DFT results

## tetragonal Fe-Ni compound Fe₃Ni₅ [P4/mmm, no. 123], under 6 GPa
r²SCAN results
volumetric strain: -2.735 %

## stannite Cu₂HgSiTe₄ [I4̄2m, no. 121], under 2 GPa
HSE06 results
volumetric strain: -3.493 %

## rhombohedral Rh [R3̄m, no. 166], under 1.5 GPa
r²SCAN results
volumetric strain: -0.526 %

## NiSb4Te7 [P-3m1], at 8 GPa
r²SCAN+rVV10 results
volumetric strain: -13.45 %

## rhombohedral Ge₇SiC₈ [R3m, no. 160], under 0.5 GPa
r²SCAN+rVV10 results
volumetric strain: -0.511 %

## tetragonal magnesium cadmium zinc sulfide (MgCd₆ZnS₈) [P4̄2m, no. 111], under 2 GPa
HSE06 results
volumetric strain: -3.010 %

## trigonal Pb₄Sn₂Se₅Te [P3m1, no. 156], under 2 GPa
PBEsol results
volumetric strain: -3.527 %

## orthorhombic V-Ni-Pt compound V₆Ni₃Pt [Amm2, no. 38], under 12 GPa
r²SCAN results
volumetric strain: -4.708 %